With r²SCAN+rVV10, we obtain for C on Te's site beside a vacancy of Te in the same plane in free-standing monolayer 2H-MoTe2 (remark: not checked against measurements) a complex binding energy (neutral pair from neutral constituents, positive = bound) of 0.04 eV. With r²SCAN+rVV10, we obtain for GaN with 8.33% cation-site In doping in the layered-hexagonal (h-BN-type) phase, layers held planar (on a wurtzite-phase (0001) template at -1% epitaxial strain, single quasirandom Ga44In4N48 supercell) (remark: not checked against measurements) an energy difference from the wurtzite film, E − E_film(wurtzite) of 620.2 meV per formula unit. Calculations on GaSb (F-43m) (in biaxial tension in (111), equal strains in the plane, free along its normal) with r2SCAN yield a mean in-plane true stress σ∥ (biaxial ε = 24%) of 9.20 GPa and a mean in-plane true stress σ∥ (biaxial ε = 26%) of 8.96 GPa. With HSE06 on r²SCAN geometries, we obtain for a Ga atom (bonded to 5 O; to 4 O without the defect; 3.44 Å from the defect) at interstitial H (charge +1; as a hydroxyl; nearest metals Ga at 2.4 Å, Ga at 2.4 Å, Ga at 2.6 Å, Zn at 2.7 Å and Zn at 3.1 Å) in non-crystalline Ga-Zn oxide of metal composition Ga:Zn = 5:1 (remark: such values missed their lab check; a learned potential made the glass) a ⁷¹Ga NMR quadrupolar coupling parameter C_Q of -5.7 MHz. With r2SCAN, we obtain for rhodium incorporated on the platinum sublattice in cubic platinum dialuminide (PtAl2) (Fm-3m) (rich limits from the elemental reference phases or the onset of spontaneous vacancy formation, neglecting secondary compound phases) (remark: not checked against measurements) a solution energy of Rh under Pt-rich conditions, relative to bulk Rh of 0.81 eV and a solution energy of Rh under Al-rich conditions, relative to bulk Rh of -2.09 eV. With r2SCAN, we obtain for an O atom (neighbours Ga at 1.85 Å (which has 4 O), In at 2.20 Å (4 O), In at 2.22 Å (5 O), In at 2.32 Å (4 O); 2.76 Å from the defect) at an O vacancy with one H 3.1 Å away (charge 0; as H on metal; the missing O was bonded to 1 In, 1 Ga and 1 Zn; the metals nearest to the vacant site are In at 1.7 Å, Zn at 2.2 Å, Zn at 3.2 Å, In at 3.4 Å and Ga at 3.4 Å) in InGaZnO4 in a low-density amorphous state at 4.75 g/cm³ (remark: not checked against measurements; a learned potential made the glass; this form is never the stable one in HSE06) an A_iso(¹⁷O) of -52.2 MHz, a ¹⁷O hyperfine principal value (smallest in magnitude) of -43.4 MHz, a ¹⁷O hyperfine coupling Ayy (intermediate-magnitude principal value) of -43.7 MHz and a ¹⁷O hyperfine tensor eigenvalue of greatest magnitude of -69.5 MHz. With r2SCAN, we obtain for a Ga atom (bonded to 4 O; 2.52 Å from the defect) at interstitial H (charge -1; as a hydroxyl; nearest metals Zn at 2.4 Å, Zn at 2.4 Å, Ga at 2.5 Å, Zn at 2.9 Å and Zn at 3.1 Å) in non-crystalline Ga-Zn oxide of metal composition Ga:Zn = 1:2 (remark: such values missed their lab check; a learned potential made the glass; metals trap two of the electrons, and in HSE06 such forms are almost never as stable as charge +1; includes a lasting rearrangement of the glass) a ⁷¹Ga NMR quadrupolar coupling parameter C_Q of -11.0 MHz and an asymmetry ηQ of the quadrupole coupling tensor of 0.21. With rev-vdW-DF2, we obtain for the band of the Al-O stretch of O bonded to three Al and Hf (mixed with the Al-O stretch of OH bonded to Al; one mode per cell) at the reacting site after the step O-H* + HfCl4 → O-HfCl3* + HCl on hydroxylated alpha-Al2O3 (1-102) carrying 4.1 × 10¹⁴ terminal and 4.1 × 10¹⁴ bridging OH per cm² (cell area 1.2 nm²) (remark: not checked against measurements; the product may have lower forms; less sure, as it couples to atoms that were held) an infrared band strength per cell for out-of-plane polarisation of 82 km/mol. Calculations on the Si(NHSiH3)(NH2)2-NH2 + H2O reaction in aqueous solution (Si–N cleavage, silicon nitride cluster model) (3 additional explicit water molecules, pure water, associative mechanism) with LC-ωPBE-D3(BJ)/SMD//B3LYP-D4 (remark: this method missed its lab check) yield a G_rel of intermediate 2 (adduct, 25 °C, reference: reactants at infinite separation) of -8.2 kJ/mol and a G(TS2) − G(separated reactants) for the Si–N bond-breaking step at 25 °C of -3.6 kJ/mol. Calculations on the reaction SiHCl2* → SiCl2* + H* (decomposition of an adsorbed fragment; the group's H moves to a surface Si atom that is three or more bonds from its site, and its Si atom bonds to a surface Si atom that is bonded to its site) at neighbouring atoms of two dimers in one row (Si-SiHCl2 and Si-H) on (001)-(2×1) surface of Si, clean away from the reaction site (2.36 nm² surface cell) with transition-state theory on RPBE//r²SCAN+rVV10 (remark: r2SCAN+rVV10 missed its lab check on barriers; a lower path may exist; the reference surface isn't in its lowest form; the reference surface relaxed to a lower form) yield a log10[k(400 °C)/s⁻¹] of 7.0, a log10[k(600 °C)/s⁻¹] of 8.4, a log10[k(800 °C)/s⁻¹] of 9.3 and a log10[k(1000 °C)/s⁻¹] of 9.9. Calculations on aqueous Si(OH)3-NHSi(NH2)3 (before any attack on the bond shown by the dash) with B3LYP-D4/C-PCM yield a distance between the central Si and the leaving N of 1.709 Å. With PBEsol on r²SCAN geometries, we obtain for Sb migration by the interstitial mechanism in TiN (Fm-3m) (remark: not checked against measurements) an Em (3D) of 2.80 eV, a formation energy of the highest transition state for Sb migration, referenced to bulk Sb of 17.03 eV, an energy cost of the true interstitial over the most stable form, where it replaces a host atom on its site of 1.86 eV and an interstitial migration energy Em along a path that never takes a substitutional site of 1.16 eV.